gas-phase reaction CH3CH(CH3)CH(CH3)CH3 → 2 CH3CHCH3 by ωB97M-V//PBE0-D3(BJ) (remark: not checked against measurements) => reaction enthalpy at 298 K 346.8 kJ/mol
gas-phase reaction SiH3(NiPr2) → SiH3(NHiPr) + propene by CCSD(T)//PBE0-D3(BJ) (remark: not checked against measurements) => reaction enthalpy at 298 K 60.8 kJ/mol
gas-phase reaction cyclo[C(CHCH2)CHCHCHCHCH] → cyclo[C(CCH)CHCHCHCHCH] + H2 by RPBE//PBE0-D3(BJ) (remark: not checked against measurements) => reaction enthalpy at 298 K 158.7 kJ/mol
oxidative addition reaction Ir(CH$_{2}$CHCH$_{2}$)(CO)$_{3}$ + NH$_{3}$ → IrH(CH$_{2}$CHCH$_{2}$)(NH$_{2}$)(CO)$_{3}$ in the gas phase by r²SCAN-D4//ωB97X-D3(BJ) (remark: the same calculation in ωB97M-V missed its lab check on transition metals' reaction enthalpies) => reaction enthalpy at 298 K 91.2 kJ/mol
the gas-phase reaction NH3 + cyclo[OSiH2OSiH2OSiH2] → NH2SiH2OSiH2OSiH2OH, second reactant: a molecular model of a siloxane ring of three Si; surface modeled: silica by PBE0-D3(BJ)//ωB97X-D3(BJ) (remark: not checked against measurements) => reaction enthalpy at 298 K 14.1 kJ/mol
gas-phase formation of In(CH$_{3}$)$_{2}$Cl and BCl$_{2}$CH$_{3}$ from In(CH$_{3}$)$_{3}$ and BCl$_{3}$ via ligand exchange by ωB97M-V//ωB97X-D3(BJ) (remark: not checked against measurements) => reaction enthalpy at 298 K -103.3 kJ/mol, Gibbs energy of reaction at 100 °C and 1 bar -104.2 kJ/mol, Gibbs energy of reaction at 200 °C and 1 bar -104.3 kJ/mol, Gibbs energy of reaction at 300 °C and 1 bar -104.3 kJ/mol, Gibbs energy of reaction at 400 °C and 1 bar -104.3 kJ/mol
the gas-phase reaction MoH2Cp2 + cyclo[OSiH2OSiH2OSiH2] → MoH(OSiH2OSiH2OSiH3)Cp2, second reactant: a molecular model of a siloxane ring of three Si; surface modeled: silica by ωB97M-V//ωB97X-D3(BJ) (remark: not checked against measurements) => reaction enthalpy at 298 K 76.3 kJ/mol, Gibbs energy of reaction at 100 °C and 1 bar 135.1 kJ/mol, Gibbs energy of reaction at 200 °C and 1 bar 151.6 kJ/mol, Gibbs energy of reaction at 300 °C and 1 bar 168.1 kJ/mol, Gibbs energy of reaction at 400 °C and 1 bar 184.5 kJ/mol
gas-phase reaction Al(N(CH3)2)(C2H5)2 → Al(C2H5)2 + N(CH3)2 by ωB97M(2)//PBE0-D3(BJ) (remark: not checked against measurements) => reaction enthalpy at 298 K 401.4 kJ/mol
gas-phase abstraction Ru(CH2CHCHCH2)(PhEt) + CH3 → Ru(cyclo[C(CH2CH2)CHCHCHCHCH])(CH2CHCHCH2) + CH4, PhEt: ethylbenzene by ωB97M-V//ωB97X-D3(BJ) (remark: this method missed its lab check on transition metals' reaction enthalpies) => reaction enthalpy at 298 K -16.6 kJ/mol, Gibbs energy of reaction at 100 °C and 1 bar -15.3 kJ/mol, Gibbs energy of reaction at 200 °C and 1 bar -15.1 kJ/mol, Gibbs energy of reaction at 300 °C and 1 bar -15.0 kJ/mol, Gibbs energy of reaction at 400 °C and 1 bar -14.8 kJ/mol
gas-phase reaction HfCpCl3 + SiH3OSiOSiH3 → Hf(SiCl(OSiH3)2)CpCl2, second reactant: a molecular model of a twofold Si, which is a silylene; surface modeled: silica by PBE0-D3(BJ)//ωB97X-D3(BJ) (remark: not checked against measurements) => reaction enthalpy at 298 K -80.0 kJ/mol
gas-phase reaction Ru(acac)2(CO)2 → Ru(acac)2(CO) + CO, acac: acetylacetonate by CCSD(T)//PBE0-D3(BJ) (remark: the same calculation in ωB97M-V missed its lab check) => reaction enthalpy at 298 K 166.7 kJ/mol
gas-phase reaction Rh(EtCp)(chd) → Rh(chd) + EtCp, chd: 1,3-cyclohexadiene by rev-vdW-DF2//PBE0-D3(BJ) (remark: not checked against measurements; a structure keeps a stray imaginary mode) => reaction enthalpy at 298 K 438.8 kJ/mol
the gas-phase reaction Cu(hfac)2 + HF → CuF(hfac) + Hhfac, hfac: hexafluoroacetylacetonato by ωB97M(2)//PBE0-D3(BJ) (remark: not checked against measurements) => reaction enthalpy at 298 K 108.2 kJ/mol
gas-phase reaction Ga(OtBu)3 + H2O → Ga(OH)(OtBu)2 + tBuOH by PBE0-D3(BJ) (remark: not checked against measurements) => reaction enthalpy at 298 K 4.6 kJ/mol, reaction entropy at 298 K and 1 bar 46 J/(mol K)
gas-phase reaction W(NtBu)2(NMe2)2 + HF → W(NtBu)2F(NMe2) + HNMe2 by PBE0-D3(BJ) (remark: not checked against measurements) => reaction enthalpy at 298 K -49.5 kJ/mol, reaction entropy at 298 K and 1 bar 25 J/(mol K)
the gas-phase reaction Al(OiPr)3 + NH3 → Al(NH2)(OiPr)2 + iPrOH by r²SCAN-D4//PBE0-D3(BJ) (remark: not checked against measurements) => reaction enthalpy at 298 K 49.0 kJ/mol
the gas-phase reaction Si(OMe)3(OiPr) → Si(OH)(OMe)3 + propene by PBE0-D3(BJ) (remark: not checked against measurements) => reaction enthalpy at 298 K 70.6 kJ/mol, reaction entropy at 298 K and 1 bar 184 J/(mol K)
the gas-phase protolysis Al(C2H5)3 + HI → Al(C2H5)2I + C2H6 by PBE0-D3(BJ)//ωB97X-D3(BJ) => reaction enthalpy at 298 K -176.4 kJ/mol
gas-phase activation of HCl by Ir(acac)(CO)$_{2}$ to give the oxidative-addition product IrH(acac)Cl(CO)$_{2}$, acac: acetylacetonate by r²SCAN-D4//ωB97X-D3(BJ) (remark: the same calculation in ωB97M-V missed its lab check on transition metals' reaction enthalpies) => reaction enthalpy at 298 K -49.1 kJ/mol
the gas-phase reaction CH3N(CH3)CH2CHNCH3 → CH3NCHCH2 + N(CH3)2 by ωB97M(2)//PBE0-D3(BJ) (remark: not checked against measurements) => reaction enthalpy at 298 K 289.5 kJ/mol
protolysis reaction MoCl$_{5}$(g) + (CH$_{3}$)$_{3}$CNH$_{2}$(g) → Mo((CH$_{3}$)$_{3}$CNH)Cl$_{4}$(g) + HCl(g) by PW6B95-D3(BJ)//ωB97X-D3(BJ) (remark: the same calculation in ωB97M-V missed its lab check on transition metals' reaction enthalpies) => reaction enthalpy at 298 K -32.5 kJ/mol
oxidative addition reaction Pt(CH$_{2}$CHCH$_{2}$)$_{2}$ + HI → PtH(CH$_{2}$CHCH$_{2}$)$_{2}$I in the gas phase by CCSD(T)//ωB97X-D3(BJ) (remark: the same calculation in ωB97M-V missed its lab check on transition metals' reaction enthalpies; a species has a lower, rearranged form) => reaction enthalpy at 298 K -36.9 kJ/mol
gas-phase reaction HfCpCl3 → HfCl3 + Cp by r²SCAN-D4//PBE0-D3(BJ) (remark: not checked against measurements) => reaction enthalpy at 298 K 411.6 kJ/mol
gas-phase addition reaction of MoO$_{2}$Br$_{2}$ with SiH$_{4}$ giving MoO(SiH$_{3}$)(OH)Br$_{2}$ by ωB97M-V//ωB97X-D3(BJ) (remark: not checked against measurements) => reaction enthalpy at 298 K 27.2 kJ/mol, Gibbs energy of reaction at 100 °C and 1 bar 77.7 kJ/mol, Gibbs energy of reaction at 200 °C and 1 bar 91.3 kJ/mol, Gibbs energy of reaction at 300 °C and 1 bar 104.5 kJ/mol, Gibbs energy of reaction at 400 °C and 1 bar 117.5 kJ/mol
gas-phase abstraction Nb((CH3)3CN)(N(CH3)2)3 + H → Nb((CH3)3CN)(CH3NCH2)(N(CH3)2)2 + H2 by PW6B95-D3(BJ)//ωB97X-D3(BJ) (remark: the same calculation in ωB97M-V missed its lab check on transition metals' reaction enthalpies) => reaction enthalpy at 298 K -67.7 kJ/mol
gas-phase oxidative addition Ir(C2H4)Cp + H2O → IrH(C2H4)Cp(OH) by PW6B95-D3(BJ)//ωB97X-D3(BJ) (remark: the same calculation in ωB97M-V missed its lab check on transition metals' reaction enthalpies) => reaction enthalpy at 298 K -72.3 kJ/mol
gas-phase reaction Mo(OEt)5 → MoH(OEt)4 + MeCHO by ωB97M-V//PBE0-D3(BJ) (remark: not checked against measurements) => reaction enthalpy at 298 K 167.4 kJ/mol, Gibbs energy of reaction at 298 K and 1 bar 112 kJ/mol, Gibbs energy of reaction at 500 K and 1 bar 73 kJ/mol, Gibbs energy of reaction at 700 K and 1 bar 34 kJ/mol
gas-phase reaction TiCp2Cl2 + NH3 → TiCpCl2(NH2) + CpH by CCSD(T)//PBE0-D3(BJ) (remark: not checked against measurements) => reaction enthalpy at 298 K 47.2 kJ/mol
gas-phase reaction AlH3 + NH3 → AlH2(NH2) + H2 by ωB97M(2)//PBE0-D3(BJ) (remark: not checked against measurements) => reaction enthalpy at 298 K -89.0 kJ/mol
the gas-phase reaction HF + cyclo[NHSiH2NHSiH2] → NH2SiH2NHSiH2F, second reactant: a molecular model of a silazane ring of two Si; surface modeled: silicon nitride by PW6B95-D3(BJ)//ωB97X-D3(BJ) (remark: not checked against measurements; a structure keeps a stray imaginary mode) => reaction enthalpy at 298 K -171.9 kJ/mol
gas-phase silyl group transfer between AlCl3 and SiH2Cl2 producing Al(SiHCl2)Cl2 and HCl by CCSD(T)//ωB97X-D3(BJ) (remark: not checked against measurements) => reaction enthalpy at 298 K 150.4 kJ/mol
gas-phase reaction Zn(OMe)2 + H2O → Zn(OH)(OMe) + MeOH by r²SCAN-D4//PBE0-D3(BJ) (remark: not checked against measurements) => reaction enthalpy at 298 K -6.6 kJ/mol